Simulation summary

When titanium replacing gallium (Ti(Ga)) in wurtzite GaN (P6₃mc) (charge state +1) is calculated with DFT (PBEsol) (remark: from a small supercell, whose images affect the defect strongly), the on-site force constant of Ti along the softest direction is 24.3 eV/Å², the Ti self-force constant in the principal direction of intermediate stiffness is 27.1 eV/Å² and the largest eigenvalue of the on-site force-constant matrix of Ti is 27.1 eV/Å².
We ran RPBE on Ti at the Rh(111)/Ti-terminated TiN(111) coincidence interface (solute coverage 1 atom per 1.00 nm², 16:13 coincidence cell, 13.9° rotation, TiN strained -0.4% and -0.4%) (remark: the same calculation in r2SCAN missed its lab check; an idealized interface, with no sites tried inside the TiN; the conductor would break within itself first) and found that its Δ(2γ_int) per solute atom in the Rice-Wang model, solute on the TiN fracture surface (negative = embrittling) is 2.96 eV.
We ran transition-state theory on r2SCAN+rVV10 on isopropanol adsorbed on clean TiN(100) surface (A = 1.16 nm², P = 10 Pa) (remark: not checked against measurements; its electronic state is in doubt) and found that its base-10 logarithm of the equilibrium fractional coverage of the intact adsorbate at 250 °C, without reactions is -4.2.
When an In atom (bonded to 3 N of the surface) of reacted InMe3 (split into In (on N) and 3 × CH3 (on Si)) on bare β-Si₃N₄ (0001) surface (adsorbed at a surface density of 0.67 × 10¹⁴ per cm²) is calculated with r2SCAN ΔSCF on r2SCAN+rVV10 geometries (remark: its lab check passed, but had no case like this; the surface is metastable, as it has a lower form; its calibration, in a metal, may not carry over; other products may be lower), the In 3d5/2 binding energy (referenced to the vacuum level of the adsorbate-free surface, calibrated to one measured line) is 451.10 eV.
We ran r2SCAN meta-GGA on a native hafnium interstitial (Hfᵢ) in monoclinic HfO₂ (P2₁/c) (charge +4, atom: Hf with 7 O at 1.97 to 2.43 Å and 1 Hf at 2.67 Å, part of the defect) and found that its QTAIM atomic charge of Hf in the ground state is 2.42 e and its defect-induced change in the Bader charge on hafnium is -0.23 e.
When the gas-phase ion-pair formation e⁻ + EtSH → CH3CHSH⁺ + H⁻ + e⁻ (parent molecule: ethanethiol) is calculated with CCSD(T)//ωB97X-D3(BJ) (remark: not checked against measurements), the 0 K thermochemical threshold energy is 10.17 eV.
We ran B2GP-PLYP-D3(BJ)//ωB97X-D3(BJ) on the gas-phase dissociative electron attachment e⁻ + tBu-amd → (CH3)3CNCNC(CH3)3⁻ (as loosely held pieces) + CH3 (parent molecule: the neutral radical of the N,N'-di-tert-butylacetamidinato ligand) (remark: not checked against measurements) and found that its 0 K thermochemical threshold energy is 0.64 eV.
We ran ωB97X-D3(BJ) on gaseous AlMe2(iBu)⁻ (doublet, anion of: isobutyldimethylaluminium) (remark: the ion is at best metastable) and found that its E_ZPE is 5.203 eV.
When a hydroxyl's O at interstitial H (charge -1; with two electrons trapped on metals) in amorphous mixed oxide of indium, gallium and zinc in the atomic proportions 2:1:1 is calculated with HSE06 ΔSCF on r2SCAN geometries (remark: a learned potential made the glass; without the cell's charged background, about 0.2 eV higher per unit of positive charge; most sites may ionize in a larger cell; some sites aren't minima in HSE06; most sites include a lasting rearrangement of the glass; most sites are probably less stable than at charge +1), the mean O 1s core-level binding-energy shift over 27 sites (relative to the O mean in the defect-free film) is 1.13 eV, the lowest of 27 site-resolved oxygen 1s binding-energy shifts, with the oxygen mean in the defect-free film taken as zero is 0.00 eV, the O 1s chemical shift with respect to the average O 1s binding energy in the defect-free film, highest of 27 sites is 2.52 eV, the O 1s XPS binding energy shift from the oxygen average of the defect-free film, mean of the 5 sites coordinated to 2 In and 1 Zn is 1.11 eV, the site-averaged O 1s CLS in 3-fold indium coordination (6 sites, site BE minus mean O BE in the defect-free film) is 1.19 eV and the O 1s XPS binding energy shift from the oxygen average of the defect-free film, mean of the 4 sites coordinated to 1 In and 1 Ga is 1.01 eV.
When 2H-MoS₂:V (P63/mmc, 12.5% Mo-site substitution, [V] = 2.3×10²¹ cm⁻³) (bulk layered structure, periodically repeated neutral impurities, r2SCAN+rVV10 lattice of the pure host, spin-orbit coupling not included) is calculated with r2SCAN on r2SCAN+rVV10 geometries (remark: not checked against measurements; the band is ill-defined at some k-points), the relative band velocity at EF (doped/undoped, with the dopant-array band-folding correction) is 1, the fraction of spectral weight remaining in the unfolded band at the Fermi surface (FS) is 78 %, the fraction of the band's weight on vanadium at the Fermi surface is 6.0 % and the projected weight of the undoped band on the atom to be replaced, at the Fermi surface is 7.7 %.
When an isolated system of one neutral carbon atom and one neutral arsenic atom (lowest electronic state found, positive when As carries the partial positive charge) is calculated with scalar-relativistic r2SCAN, the dipole moment at R = 0.125 Å is 2.29 D, the dipole moment at R = 0.15 Å is 1.92 D, the dipole moment at R = 0.2 Å is 1.07 D, the dipole moment at R = 0.25 Å is 0.63 D, the dipole moment at R = 0.3 Å is 0.35 D and the dipole moment at R = 0.35 Å is -3.07 D.
We ran HSE06 hybrid DFT on O vacancy with added F near the amorphous SiO₂/amorphous InGaZnO₄ interface (1.2 angstroms inside the InGaZnO₄ (amorphous) from interface 2) (remark: one site in one model; includes a wider rearrangement of the stack; a lower structure may be missing; not checked against measurements) and found that its reaction energy for defect passivation using F₂ molecules as source or sink of atoms, Fermi level at the middle of the amorphous InGaZnO₄ band gap (exothermic negative) is -3.64 eV and its passivation energy relative to HF less 1/2 H₂, EF at midgap of amorphous InGaZnO₄ (negative if exothermic) is -0.73 eV.
When hcp Ru (112̄4)[11̄00] symmetric tilt grain boundary containing Al (one segregated atom for every 0.65 nm² of boundary) is calculated with RPBE (remark: only its sign in r2SCAN was checked against measurements), the Rice-Wang change in work of separation per solute atom, solute at its most stable site on either fracture surface (negative if embrittling) is -0.78 eV.
When Fe on In's site in bixbyite In2O3 (Ia-3) (in its lowest form at each charge) is calculated with HSE06 hybrid DFT (remark: the supercell may bias an open shell's anisotropy; not checked against measurements), the ε(+1/0) − E_VBM at ΔV/V = -1.5% (hydrostatic) is 0.770 eV, the ε(+1/0) − E_VBM at ΔV/V = +1.5% (hydrostatic) is 0.743 eV, the ε(+1/0) − E_VBM at -2% (001) biaxial strain, lowest-energy orientation is 0.756 eV, the ε(+1/0) − E_VBM at +2% (001) biaxial strain, lowest-energy orientation is 0.735 eV, the (+1/0) charge transition level above the VBM at -1% strain under uniaxial stress along [110], most favorable defect orientation is 0.797 eV and the (+1/0) charge transition level above the VBM at +1% strain under uniaxial stress along [110], most favorable defect orientation is 0.792 eV.
When La-substituted AlN in the layered hexagonal phase, kept flat, with La at 16.7% cation-site occupancy (Al₄₀La₈N₄₈ SQS supercell, one configuration, coherent with wurtzite (0001) at 0% biaxial strain) is calculated with DFT (PBEsol) (remark: not checked against measurements), the cell parameter a is 3.251 Å and the cell parameter c is 5.131 Å.
When a C atom (in a molecule with no bond to the surface; bonded to H and 2 C; one of 5 alike) of intact adsorbed PhSH on amorphous SiO2 with 4.1 Si-CH3 per nm² (coverage 0.69 per nm²) is calculated with r2SCAN ΔSCF on r2SCAN+rVV10 geometries (remark: not checked against measurements; one small patch, and a learned potential made the glass), the core-level C 1s binding-energy shift (relative to C bonded to H and 2 C in gaseous PhSH, 1.39 and 1.40 Å from its heavy neighbours) is -1.13 eV, the initial-state part of the C 1s shift (relative to C bonded to H and 2 C in gaseous PhSH, 1.39 and 1.40 Å from its heavy neighbours) is -0.30 eV and the final-state (screening) part of the C 1s shift (relative to C bonded to H and 2 C in gaseous PhSH, 1.39 and 1.40 Å from its heavy neighbours) is -0.83 eV.